[HSEsol+SOC] Sc6RuP2 in P-62m, (10-10) surface, 12.4 Å film: near-Fermi-level density of states (DOS, window half-width ≈ 0.2 eV) = 0.629 states/eV per atom
[rVV10] GeTiSe3 in R-3, sheet, 2 layers: electron affinity = 5.12 eV
[PBEsol] Mg3NiO4 in Cmmm: cell volume per atom = 9.2 Å3/atom
[PBEsol+DMFT] MgNb2S4(001) surface in Pnnm, 5.0-Å-thick slab: largest lasting magnetic moment of any d shell in the paramagnetic regime = 0.108 Bohr magnetons, largest equal-time local magnetic moment of any d shell = 1.633 Bohr magnetons
[r2SCAN] SrLaTi2O6 in I-42m: a-axis length = 5.518 Å, lattice constant c = 7.907 Å
[SG4] Mg2La3Ag(101) surface in P4/mmm, 11.0-Å-thick slab: near-Fermi-level density of states (DOS, window half-width ≈ 0.2 eV) = 1.099 states/eV per atom
[MGGAC] In3Sb2(10-10) surface in P-3m1, 4.2-Å-thick slab: computed E_g = 0.00 eV
[PBEsol] MgZr2N3 in Pnma: formation energy = -1.67 eV atom⁻¹